Simulation summary

We ran r2SCAN on NaH in F-43m and found that its bulk elastic modulus is 18 GPa. Measurements on NaH (NaCl, Fm-3m) find a bulk modulus of 19 GPa.

We ran r2SCAN+U on Fe2 O7 Pt2 in C2/c and found that its shear elastic modulus is 90 GPa and its Young modulus is 239 GPa.

When Hf1 N1 Ta2 in P4/nmm is calculated with r2SCAN, the volume per atom is 15.1 Å3/atom.

We ran GLLB-SC on In2 K1 Na1 O5 Zn1 in P3m1 and found that its calculated minimum direct gap minus fundamental gap from GLLB-SC is 0.00 eV.

When Ba1 Mg2 O7 Si2 in C2/c is calculated with HSE06, the calculated E$_{gap}$ is 6.47 eV.

We ran r2SCAN+rVV10 on Pt2InAs in P-6m2 and found that its density ρ is 12.83 g/cm³, its formation energy ΔE$_{cp}$ relative to the most competing phases is 154 meV per atom, its cohesion energy is 4.91 eV/atom and its DOS at E$_F$ is 0.38 per eV per atom.

We ran the Boltzmann equation for a metal (r2SCAN, scaled by Ziman's formula, with PBEsol's spin-orbit correction) on Bi3 Pt1 in Im$\bar{3}$ and found that its Ziman resistivity ρ$_e$-ph at T = 77 K (r²SCAN plus SOC correction, if any) is 35.02 micro-ohm cm.

When Lu2 O7 Ti2 in C2/m is calculated with HSE06, the net magnetic moment μ is 0.00 μB per atom.

When Ga1 La1 O6 Sn1 Sr1 in Pc is calculated with r2SCAN, the heat of formation is -2.70 eV/atom.

We ran r2SCAN on a (103)-oriented surface of Fe1 Ni2 in I4/mmm and found that its surface energy σ is 2.26 J/m².

When Si2 Te1 Zn1 in R3m (temperature: 300) is calculated with Boltzmann equation in r2SCAN+rVV10, the mean phonon thermal conductivity κ$_{ph}$ at 300 K calculated using r2SCAN with van der Waals corrections is 21.2 W/mK, the 300 K lattice thermal conductivity (LTC) in the lowest-κ direction from r2SCAN Boltzmann transport calculations is 15.24 W/mK, the max-to-min anisotropy ratio of the phonon thermal conductivity at 300 K from r²SCAN BTE calculations is 1.59, the r2SCAN BTE mode-averaged phonon linewidth normalized by frequency at 300 K is 0.58 % and the ratio of coherence conductivity κ$_c$ to total lattice thermal conductivity κ$_L$ at 300 K (BTE with the r2SCAN functional) is 0.25 %.

We ran r2SCAN with the gap of HSE06, with independent particles on CdInGaSnN4 in Pc and found that its imaginary refractive index k of the film at 193 nm is 1.16 and its film n at 193 nm is 2.32.